{"compound": "the gas-phase dissociation ReBr2 → ReBr + Br", "method": "B2GP-PLYP-D3(BJ)//ωB97X-D3(BJ)", "remark": "not checked against measurements; a ground state's spin is unsure", "bond dissociation energy (BDE) at 0 K [eV]": 4.17}
{"compound": "gaseous Zr(NHMe)4", "system": "name: tetrakis(methylamido)zirconium", "method": "binary-encounter-Bethe (BEB) theory on Hartree-Fock orbitals with an ωB97M-V threshold", "remark": "not checked against measurements; Hartree-Fock's electronic state may differ from DFT's", "total ionization cross section at an incident electron energy of 10 eV [Å²]": 0.813, "total ionization cross section at an incident electron energy of 12 eV [Å²]": 2.06, "total ionization cross section at an incident electron energy of 15 eV [Å²]": 4.39, "total ionization cross section at an incident electron energy of 20 eV [Å²]": 9.79, "total ionization cross section at an incident electron energy of 30 eV [Å²]": 17.6, "total ionization cross section at an incident electron energy of 50 eV [Å²]": 24.2}